Simulation summary

- Ni4O9Pt2 [No. 165]: r2SCAN+U states at Fermi level with spin-orbit coupling 0.24 per eV per atom
- Ag2AlSe4Sn [No. 82]: r2SCAN+rVV10 states at Fermi level with spin-orbit coupling 0.33 per eV per atom
- GdY2PtAu2In3 [Amm2]: r²SCAN states at Fermi level with spin-orbit coupling 0.42 per eV per atom
- Sn3Te4 [No. 12]: r2SCAN+rVV10 states at Fermi level with spin-orbit coupling 0.45 per eV per atom
- CaMg3Pt2 [No. 12]: r²SCAN states at Fermi level with spin-orbit coupling 0.35 per eV per atom, cohesive energy with spin-orbit coupling 3.61 eV/atom
- O12PaS3 [No. 176]: r²SCAN states at Fermi level with spin-orbit coupling 0.48 per eV per atom
- Pu2Br5 [P21/m]: r2SCAN+rVV10 states at Fermi level with spin-orbit coupling 1.19 per eV per atom
- CoNi3Pt4 [No. 139]: r²SCAN states at Fermi level with spin-orbit coupling 0.98 per eV per atom, cohesive energy with spin-orbit coupling 4.99 eV/atom
- PtRhTa [No. 44]: r²SCAN states at Fermi level with spin-orbit coupling 0.62 per eV per atom, cohesive energy with spin-orbit coupling 6.62 eV/atom
- Ni3Pt4Zn [I4/mmm]: r²SCAN states at Fermi level with spin-orbit coupling 0.79 per eV per atom, cohesive energy with spin-orbit coupling 4.70 eV/atom
- Au6MnPd5 [No. 71]: r²SCAN states at Fermi level with spin-orbit coupling 0.34 per eV per atom
- Hf2BTe [R-3m]: r²SCAN states at Fermi level with spin-orbit coupling 0.39 per eV per atom